* 1T-TiS₂, Re_Ti center, substituted fraction x = 1/9: r²SCAN+D3(BJ) substitution energy E_sub 3.9 eV
* tetragonal SrCa₃Zn₂ (P4mm), Al_Zn center (next to 4 Ca and 4 Sr), substituted fraction x = 1/8: HSE substitution energy E_sub 0.0 eV
* rhombohedral Ba₄As (R3̄m), Sr_Ba center (12-fold site), substituted fraction x = 1/28: r²SCAN substitution energy E_sub -0.1 eV
* tetragonal RhSn₂ (I4/mcm), Cd_Sn center, substituted fraction x = 1/16: r²SCAN (remark: doubtful) substitution energy E_sub 0.2 eV
* tetragonal NaBGeO₄ (I4̄), Pb_Na center, substituted fraction x = 1/8: GGA-PBEsol substitution energy E_sub 4.6 eV
* tetragonal InGa₄As₂Sb₃ (I4̄m2), Te_Sb center (next to 4 Ga), substituted fraction x = 1/15: vdW-DF3-opt1 (remark: doubtful: it includes the strain energy of another functional's geometry) substitution energy E_sub -0.2 eV
* cubic ScZrRuIr (F4̄3m), W_Sc center, substituted fraction x = 1/8: r²SCAN+SOC substitution energy E_sub 3.4 eV
* orthorhombic MgAl₂O₄ (Cmcm), Cd_Mg center, substituted fraction x = 1/6: GGA-PBEsol substitution energy E_sub 4.1 eV
* trigonal GeSb₄STe₆ (P3̄m1), Pb_Sb center (next to 6 Te), substituted fraction x = 1/12: BLYP (remark: doubtful: it includes the strain energy of another functional's geometry) substitution energy E_sub -0.3 eV
* monoclinic ScNiAl₄ (P2₁/m), Ga_Al center (4-fold site), substituted fraction x = 1/16: LDA (remark: doubtful: it includes the strain energy of another functional's geometry) substitution energy E_sub 0.0 eV
* rhombohedral Cd₇STe₆ (R3m), Ga_Cd center (site 5 of 7), substituted fraction x = 1/21: vdW-DF2 (remark: doubtful: it includes the strain energy of another functional's geometry) substitution energy E_sub 0.4 eV
* delta-MoN (P63mc), Cr substituting for Mo (site 1 of 2), 1 in 16: OFR2 substitution energy E_sub 0.1 eV